DFT results

In (Im-3m), Na substituting for In, 1 in 32 / r2SCAN (remark: doubtful) / density of states within about 0.4 eV of the Fermi level 0.498 states/eV per atom
orthorhombic B4 Ta3 (Immm), yttrium atom occupying a tantalum lattice site (Y<sub>Ta</sub>) (7-fold site), 1/15 substitution / r2SCAN / density of states within about 0.4 eV of the Fermi level 0.235 states/eV per atom
TiAu2Cu (P4/mmm), (110) surface, 8.4 Å film / BEEF-vdW / density of states within about 0.2 eV of the Fermi level 0.641 states/eV per atom / spin polarisation near the Fermi level 19.16 % / largest spin moment on one atom 0.900 μB
tetragonal Cd3 Ga4 In1 Zn4 (I4mm) / LDA / density of states within about 0.4 eV of the Fermi level 0.354 states/eV per atom
(110) tetragonal Co1 Fe1 Ni4 Pt4 surface (P4mm), d<sub>slab</sub> = 3.8 Å / HSE06 / theoretical band gap 0.00 eV
(0001) trigonal Al3 Rh2 surface (P-3m1), d<sub>slab</sub> = 10.2 Å / PBEsol / surface energy 1.64 J/m2
(100) tetragonal Ir1 Si2 Ti2 surface (P4/mbm), d<sub>slab</sub> = 6.1 Å / LDA / density of states within about 0.2 eV of the Fermi level 0.730 states/eV per atom
orthorhombic H1 K1 Pd1 (Cmcm), neutral potassium monovacancy (V<sub>K</sub>), 36-atom supercell, elemental reference states / r2SCAN+D3(BJ)-ATM / formation energy 2.67 eV
tetragonal Al1 As5 Ga4 (I-4m2), neutral arsenic monovacancy (V<sub>As</sub>) (site 1 of 3), 50 atoms/cell / r2SCAN / net spin moment of the cell 1 μB / largest spin moment on one atom 0.132 μB
Al2 Ge2 Yb1, (0001) film, thickness ≈ 14 Å, In substituted for the outermost Al / PBEsol (remark: doubtful) / density of states within about 0.2 eV of the Fermi level 1.252 states/eV per atom
tetragonal C4 Nb1 Zr4 (I4/m) / HSE06 / density of states within about 0.4 eV of the Fermi level 0.349 states/eV per atom
tetragonal Al2 S1 Se2 (I4<sub>1</sub>md), phosphorus atom occupying a sulfur lattice site (P<sub>S</sub>), 1/6 substitution / r2SCAN / substitution energy 2.55 eV